[DFT (PBEsol)] auricupride (AuCu3), Ta(Cu), 1 out of 24: DOS near EF (about ±0.4 eV) = 0.383 states/eV per atom
[HISS] intermetallic TaW5Mo2 (Pbam): DOS near EF (about ±0.4 eV) = 0.290 states/eV per atom
[WC] intermetallic CoAl2 (Fm-3m): DOS near EF (about ±0.4 eV) = 0.598 states/eV per atom
[r2SCAN+rVV10+SOC] Cu3Au-type Ni3Sn: DOS near EF (about ±0.4 eV) = 0.759 states/eV per atom
[DFT (r2SCAN)] intermetallic La2CuAl3 (P6_3/mmc), neutral Al(i), cell size N_atoms = 36: DOS near EF (about ±0.4 eV) = 0.492 states/eV per atom
[DFT (r2SCAN)] scandium cobalt hydride (ScCoH3) (Cmcm), neutral V(Sc), cell size N_atoms = 40 (remark: doubtful: the average over energy may be far from the value at the Fermi level itself, and can even change the other way): DOS near EF (about ±0.4 eV) = 0.208 states/eV per atom
[DFT (r2SCAN)] Ti2Si3 (Fmmm), Sc substituting for Ti (11-fold site), 1 in 12: DOS near EF (about ±0.4 eV) = 0.344 states/eV per atom
[DFT-LDA] hafnium telluride (Hf5Te4) (I4/m), W(Hf) (13-fold site), 1 out of 15: DOS near EF (about ±0.4 eV) = 0.536 states/eV per atom
[DFT-LDA] calcium hafnium tantalum nitride (Ca3Hf2TaN6) (C2/m), Zr(Hf), 1 out of 6: DOS near EF (about ±0.4 eV) = 0.159 states/eV per atom
[DFT (r2SCAN)] strontium gold germanide (SrAu3Ge) (C2/m): DOS near EF (about ±0.4 eV) = 0.360 states/eV per atom
[DFT (PBEsol)] Pd5Ag2Te (I4mm), neutral Te vacancy, 32-atom cell: DOS near EF (about ±0.4 eV) = 0.561 states/eV per atom
[DFT (PBEsol)] Ti3AlC2 (titanium aluminum carbide 312) (P6_3/mmc), As(Al), 1 out of 8: DOS near EF (about ±0.4 eV) = 0.311 states/eV per atom
[DFT (PBEsol)] magnesium palladium telluride (MgPd5Te) (P4/mmm): DOS near EF (about ±0.4 eV) = 0.287 states/eV per atom
[r2SCAN+SOC] ZrS (zirconium monosulfide) (P4/nmm), Sc(Zr), 1 out of 16: DOS near EF (about ±0.4 eV) = 0.567 states/eV per atom
[HSE06+D3(BJ)] NbMo3S7Se (Cm), neutral Mo vacancy (next to 5 S and 1 Se), 24-atom cell (remark: doubtful: the cell, or its vacuum, may be too small for this result): DOS near EF (about ±0.4 eV) = 0.294 states/eV per atom
[DFT-LDA] intermetallic ScGaAl (Pnma): DOS near EF (about ±0.4 eV) = 0.563 states/eV per atom